First-principles data

Task: estimate the r²SCAN result for a neutral Pd-on-Ta antisite in Ta2Pd9Au (space group P4/mmm, #123) (24-atom cell).
Answer: average nearest-neighbor outward relaxation at the defect site 0.024 angstrom and largest atomic shift in the host crystal 0.112 angstrom